Computed values

| compound | system | method | remark | Δd_7,8/d_bulk (cation layers counted from the positive-polarization face) [%] | Δd_8,9/d_bulk (cation layers counted from the positive-polarization face) [%] | Δd_9,10/d_bulk (cation layers counted from the positive-polarization face) [%] |
|---|---|---|---|---|---|---|
| isolated ZnO(0001) slab of 10 cation planes built from the P6_3mc wurtzite phase | 2×2 supercell, 2 F⁻ adsorbed on the positive surface and as many H⁺ on the negative surface per 36 Å² cell | r2SCAN+rVV10 | not checked against measurements | 0.3 | 0.3 | 0.6 |